Crystal & Symmetry & Functional & ν of the strongest IR band [cm⁻¹] & Maximum IR mode intensity [km/mol] & Total infrared absorption intensity [km/mol] & Highest polar LO phonon frequency [cm⁻¹] \\
\hline
double perovskite Ca$_3$OsO$_6$ & - & PBEsol+U & 567 & 1728 & 10180 & 683 \\
V$_2$Fe$_3$Ge$_2$ & R3m, No. 160 & r2SCAN & 264 & 3772 & 13858 & 398 \\
CuCr$_4$TiSe$_8$ & F-43m, No. 216 & r2SCAN+U and HSE06 & 252 & 1707 & 4350 & 306 \\
ZnSb2F8 & C2/m & r2SCAN+rVV10 and r2SCAN & 331 & 820 & 3955 & 596 \\